Task: estimate the r²SCAN result for a Ga atom (bonded to 5 O at 1.86 to 2.01 Å) in Ga-Zn-O in the amorphous phase (Ga:Zn at. ratio 2:1) (no defects, quench #1) (remark: such values missed their lab check; a learned potential made the glass; the sign means little, as η is near 1).
Answer: quadrupole coupling C_Q of ⁷¹Ga -14.0 MHz and field-gradient asymmetry η 0.91

Q: What does HSE06 on r2SCAN geometries give for a Ga atom (bonded to 5 O; 3.31 Å from the defect) at an O vacancy holding one H (charge +1; as H on metal; the missing O was bonded to 1 In and 3 Ga; nearest metals Ga at 2.1 Å, Ga at 2.1 Å, In at 2.2 Å, Ga at 2.4 Å and Ga at 3.2 Å) in In-Ga-O in the amorphous phase (In:Ga at. ratio 1:2) (remark: such values missed their lab check; a learned potential made the glass; the sign means little, as η is near 1)?
A: The quadrupole coupling C_Q of ⁷¹Ga is 15.8 MHz.